1. Co2RuSi2 (R3m), on the lattice of Co2NiSi2: PBEsol (remark: doubtful: the average over energy may be far from the value at the Fermi level itself, and can even change the other way) electronic density of states near the Fermi level (within about 0.2 eV) 0.704 states/eV per atom
2. trigonal SnZn2SeTe2 (P3m1): r2SCAN hole effective mass (harmonic mean over directions) 0.324 m_0
3. tetragonal Pd5CuAg4 (P4/mmm): PET-OMat-S (machine-learned potential) enthalpy of formation -0.06 eV per atom
4. tetragonal Sc3CoPt2 (P4/mmm), +0.75% biaxial strain in the (001) plane: LDA (remark: doubtful) magnetic moment 0.01 μ_B/atom